{"formula": "pristine Au(111)", "case": "ordered monolayer of the carboxylic acid C7HF5O2 (R-COOH → RCOO* + ½ H2, R = pentafluorophenyl)", "xc": "optB88-vdW on rev-vdW-DF2 geometries", "remark": "this kind of calculation missed its lab check; without the herringbone reconstruction", "optimal packing density among 2.75, 3.43 and 3.92 (lowest energy per molecule) [molecules/nm²]": 3.92}
{"formula": "amorphous Ga-Zn oxide (Ga:Zn = 1:1)", "case": "Zn atom (bonded to 4 O; 3.96 Å from the defect) at interstitial H (charge -1; as H on metal; nearest metals Ga at 1.6 Å, Zn at 2.2 Å, Ga at 2.5 Å, Zn at 2.9 Å and Zn at 3.0 Å)", "xc": "HSE06 on r2SCAN geometries", "remark": "such values missed their lab check; a learned potential made the glass; usually not the lowest form at this charge", "zinc-67 quadrupolar coupling C_Q [MHz]": -14.4}
{"formula": "HCN adsorbed on Al-terminated D023-ZrAl3(110)", "xc": "r2SCAN+rVV10//rev-vdW-DF2", "remark": "the same calculation in rev-vdW-DF2 missed its lab check", "Ead (negative = bound) [eV]": -1.89, "formation energy relative to CH4(g), NH3(g) and H2(g) [eV]": 1.69}
{"formula": "molybdenum (Mo)", "sg": "Im-3m, no. 229", "case": "Mg_Mo + C_i defect complex, 1.97 Å pair in a 108-site cell, 4 host atoms common to both first shells, C–Mo coordination number 5", "xc": "r2SCAN meta-GGA", "remark": "not checked against measurements; the interaction reaches far, so further shells and periodic images may matter", "binding energy Eb (positive values indicate an attractive interaction) [eV]": 0.277}
{"formula": "HfO2 in the polar orthorhombic phase (space group Pca2_1, No. 29) with uncompensated V_O on 3.12% of O sites", "case": "(001) film at -2% biaxial strain, Hf32O62 cell, lowest unconstrained path found for polarization reversal in 32 formula units", "xc": "r2SCAN+rVV10", "volume per cation site (TS) [Å3]": 32.10, "calculated energy band gap (at the transition state) [eV]": 1.71}
{"formula": "clean anatase TiO2(101) surface", "case": "surface Ti atom (bonded to 5 O, and to F of the adsorbate; 0.6 Å below the adsorbate-free surface's top heavy atom) beside reacted ClF3 (split into ClF2 (on O) and F (on Ti)), at a coverage of 0.86/nm²", "xc": "HSE06 ΔSCF on r2SCAN+rVV10 geometries", "remark": "its lab check passed, but had no case like this; its calibration, in a metal, may not carry over; other products may be lower; less sure, as electrons probably drifted into a level that the hole pulls down; less sure for a transition metal in a compound", "Ti 2p3/2 core ionization energy (relative to the vacuum level of the surface with no adsorbate, calibrated using one experimental peak) [eV]": 464.08}
{"formula": "bare Si0.5Ge0.5(100), with buckled dimers (p(2×2))", "case": "etch step F2(g) → F (on 1 Ge) + F (on 1 Si) (F2 breaking its F-F bond), 1.22 nm² cell", "xc": "r2SCAN+rVV10", "remark": "one random arrangement of the alloy", "out-of-plane dipole change per cell with the reaction products still adsorbed (relative to the surface before reaction, positive outwards) [e Å]": -0.30}
{"formula": "monoclinic zirconium(IV) oxide", "case": "F_O-Si_Zr pair, charge -1, on the O site with 4 Zr at 2.15 to 2.27 Å, atom: Si with 3 O at 1.74 to 1.79 Å, part of the defect", "xc": "PBEsol ΔSCF on r2SCAN geometries", "remark": "such values missed their lab check; the frozen core may make Si's shifts 10 to 20% too large", "Si 2p core-level shift with respect to Si_Zr in the 0 charge state [eV]": -2.69}